{"formula": "gaseous Sc(OMe)3⁺", "case": "doublet, cation of: trimethoxoscandium", "xc": "ωB97X-D3(BJ)", "shortest Sc-O distance (center to ligand) [Å]": 1.815, "longest Sc-O distance (center to ligand) [Å]": 2.156, "smallest O-Sc-O angle [degrees]": 114, "largest O-Sc-O angle [degrees]": 125}
{"formula": "gaseous ScO(OH)⁺", "case": "doublet, cation of: hydroxooxoscandium", "xc": "ωB97X-D3(BJ)", "shortest Sc-O distance (center to ligand) [Å]": 1.774, "longest Sc-O distance (center to ligand) [Å]": 1.862, "O-Sc-O angle [degrees]": 110}